r²SCAN run on Ba2Pd4In3Bi intermetallic (No. 115) finished: plasma frequency = 3.79 eV, rms Fermi velocity = 5.79 ×10⁵ m/s, resistivity times mean free path = 20.6 ×10⁻¹⁶ Ω m², lowest plasma frequency = 2.18 eV, highest plasma frequency = 4.37 eV, resistivity times mean free path along best axis = 15.4 ×10⁻¹⁶ Ω m²
r²SCAN run on La4SnSi (P21/m) finished: plasma frequency = 1.96 eV, rms Fermi velocity = 2.25 ×10⁵ m/s, resistivity times mean free path = 31.8 ×10⁻¹⁶ Ω m², lowest plasma frequency = 1.90 eV, highest plasma frequency = 2.03 eV, resistivity times mean free path along best axis = 29.4 ×10⁻¹⁶ Ω m²
r²SCAN run on Mo11Cr5 (Pm) finished: plasma frequency = 3.70 eV, rms Fermi velocity = 4.65 ×10⁵ m/s, resistivity times mean free path = 18.2 ×10⁻¹⁶ Ω m², lowest plasma frequency = 3.68 eV, highest plasma frequency = 3.72 eV, resistivity times mean free path along best axis = 18.0 ×10⁻¹⁶ Ω m²
r²SCAN run on Sc3Mg4Au4 intermetallic (No. 71) finished: plasma frequency = 3.81 eV, rms Fermi velocity = 4.70 ×10⁵ m/s, resistivity times mean free path = 18.4 ×10⁻¹⁶ Ω m², lowest plasma frequency = 2.97 eV, highest plasma frequency = 4.83 eV, resistivity times mean free path along best axis = 11.7 ×10⁻¹⁶ Ω m²
r²SCAN run on Ti3Zn (Pm-3n) finished: plasma frequency = 2.44 eV, rms Fermi velocity = 1.91 ×10⁵ m/s, resistivity times mean free path = 17.6 ×10⁻¹⁶ Ω m²
r²SCAN run on Zn6InGa8 intermetallic (No. 148) finished: plasma frequency = 6.59 eV, rms Fermi velocity = 9.81 ×10⁵ m/s, resistivity times mean free path = 11.9 ×10⁻¹⁶ Ω m², lowest plasma frequency = 5.20 eV, highest plasma frequency = 7.19 eV, resistivity times mean free path along best axis = 10.3 ×10⁻¹⁶ Ω m²
r²SCAN run on Sc2MgCBi (No. 123) finished: plasma frequency = 3.23 eV, rms Fermi velocity = 4.48 ×10⁵ m/s, resistivity times mean free path = 21.4 ×10⁻¹⁶ Ω m², lowest plasma frequency = 3.06 eV, highest plasma frequency = 3.55 eV, resistivity times mean free path along best axis = 19.2 ×10⁻¹⁶ Ω m²
r²SCAN run on yttrium selenide Y4Se7 (No. 111) finished: plasma frequency = 4.02 eV, rms Fermi velocity = 11.5 ×10⁵ m/s, resistivity times mean free path = 37.3 ×10⁻¹⁶ Ω m², lowest plasma frequency = 0.74 eV, highest plasma frequency = 4.90 eV, resistivity times mean free path along best axis = 25.5 ×10⁻¹⁶ Ω m²
r²SCAN run on yttrium manganese gallium carbide YMn2Ga2C (No. 123) finished: plasma frequency = 3.05 eV, rms Fermi velocity = 3.94 ×10⁵ m/s, resistivity times mean free path = 23.6 ×10⁻¹⁶ Ω m², lowest plasma frequency = 2.98 eV, highest plasma frequency = 3.19 eV, resistivity times mean free path along best axis = 20.0 ×10⁻¹⁶ Ω m²
r²SCAN run on Cr2Ni5Rh2 intermetallic (No. 2) finished: plasma frequency = 2.51 eV, rms Fermi velocity = 1.51 ×10⁵ m/s, resistivity times mean free path = 13.3 ×10⁻¹⁶ Ω m², lowest plasma frequency = 2.25 eV, highest plasma frequency = 2.68 eV, resistivity times mean free path along best axis = 11.9 ×10⁻¹⁶ Ω m²
r²SCAN run on LaCu4Zn intermetallic (No. 216) finished: plasma frequency = 4.26 eV, rms Fermi velocity = 4.56 ×10⁵ m/s, resistivity times mean free path = 13.0 ×10⁻¹⁶ Ω m²
r²SCAN run on titanium tungsten silicide Ti2W3Si4 (No. 14) finished: plasma frequency = 3.25 eV, rms Fermi velocity = 3.18 ×10⁵ m/s, resistivity times mean free path = 15.8 ×10⁻¹⁶ Ω m², lowest plasma frequency = 3.12 eV, highest plasma frequency = 3.46 eV, resistivity times mean free path along best axis = 14.6 ×10⁻¹⁶ Ω m²
r²SCAN run on RhCuAuIn intermetallic (No. 47) finished: plasma frequency = 4.73 eV, rms Fermi velocity = 7.91 ×10⁵ m/s, resistivity times mean free path = 18.5 ×10⁻¹⁶ Ω m², lowest plasma frequency = 3.30 eV, highest plasma frequency = 5.50 eV, resistivity times mean free path along best axis = 14.1 ×10⁻¹⁶ Ω m²
r²SCAN run on MgTiPtCu intermetallic (No. 216) finished: plasma frequency = 4.13 eV, rms Fermi velocity = 3.66 ×10⁵ m/s, resistivity times mean free path = 10.7 ×10⁻¹⁶ Ω m²
r²SCAN run on Mg4PdPt2Au intermetallic (No. 166) finished: plasma frequency = 7.23 eV, rms Fermi velocity = 10.1 ×10⁵ m/s, resistivity times mean free path = 9.78 ×10⁻¹⁶ Ω m², lowest plasma frequency = 7.10 eV, highest plasma frequency = 7.30 eV, resistivity times mean free path along best axis = 9.61 ×10⁻¹⁶ Ω m²
r²SCAN run on Mn2Rh3Pt3 intermetallic (No. 47) finished: plasma frequency = 4.28 eV, rms Fermi velocity = 3.68 ×10⁵ m/s, resistivity times mean free path = 11.1 ×10⁻¹⁶ Ω m², lowest plasma frequency = 3.98 eV, highest plasma frequency = 4.46 eV, resistivity times mean free path along best axis = 10.7 ×10⁻¹⁶ Ω m²
r²SCAN run on scandium zirconium phosphide ScZr2P2 (No. 127) finished: plasma frequency = 1.94 eV, rms Fermi velocity = 2.46 ×10⁵ m/s, resistivity times mean free path = 33.6 ×10⁻¹⁶ Ω m², lowest plasma frequency = 1.42 eV, highest plasma frequency = 2.71 eV, resistivity times mean free path along best axis = 17.8 ×10⁻¹⁶ Ω m²
r²SCAN run on La6Rh3Pd intermetallic (No. 11) finished: plasma frequency = 1.88 eV, rms Fermi velocity = 2.24 ×10⁵ m/s, resistivity times mean free path = 33.8 ×10⁻¹⁶ Ω m², lowest plasma frequency = 1.78 eV, highest plasma frequency = 2.03 eV, resistivity times mean free path along best axis = 30.3 ×10⁻¹⁶ Ω m²
r²SCAN run on hafnium phosphide HfP2 (No. 140) finished: plasma frequency = 3.33 eV, rms Fermi velocity = 7.41 ×10⁵ m/s, resistivity times mean free path = 33.3 ×10⁻¹⁶ Ω m², lowest plasma frequency = 3.03 eV, highest plasma frequency = 3.87 eV, resistivity times mean free path along best axis = 25.2 ×10⁻¹⁶ Ω m²
r²SCAN run on Pd3Ag5Au2 intermetallic (No. 2) finished: plasma frequency = 5.65 eV, rms Fermi velocity = 8.47 ×10⁵ m/s, resistivity times mean free path = 13.7 ×10⁻¹⁶ Ω m², lowest plasma frequency = 5.32 eV, highest plasma frequency = 5.93 eV, resistivity times mean free path along best axis = 12.6 ×10⁻¹⁶ Ω m²
r²SCAN run on Ag7Zn2Al2 intermetallic (No. 44) finished: plasma frequency = 6.89 eV, rms Fermi velocity = 11.0 ×10⁵ m/s, resistivity times mean free path = 11.9 ×10⁻¹⁶ Ω m², lowest plasma frequency = 6.32 eV, highest plasma frequency = 7.68 eV, resistivity times mean free path along best axis = 9.96 ×10⁻¹⁶ Ω m²
r²SCAN run on LaY6In (P4/mmm) finished: plasma frequency = 2.13 eV, rms Fermi velocity = 2.86 ×10⁵ m/s, resistivity times mean free path = 32.9 ×10⁻¹⁶ Ω m², lowest plasma frequency = 2.01 eV, highest plasma frequency = 2.18 eV, resistivity times mean free path along best axis = 31.1 ×10⁻¹⁶ Ω m²
r²SCAN run on HfIrPdZn intermetallic (No. 216) finished: plasma frequency = 5.69 eV, rms Fermi velocity = 6.62 ×10⁵ m/s, resistivity times mean free path = 10.2 ×10⁻¹⁶ Ω m²
r²SCAN run on YVFe11 intermetallic (No. 44) finished: plasma frequency = 3.23 eV, rms Fermi velocity = 3.56 ×10⁵ m/s, resistivity times mean free path = 19.9 ×10⁻¹⁶ Ω m², lowest plasma frequency = 2.89 eV, highest plasma frequency = 3.53 eV, resistivity times mean free path along best axis = 17.3 ×10⁻¹⁶ Ω m²